Simulation summary

## NaTaO$_3$ (R$\bar{3}$)
GGA-PBE results
theoretical band gap: 4.81 eV
observed: NaTaO3 (perovskite, Pnma): band gap 3.96 eV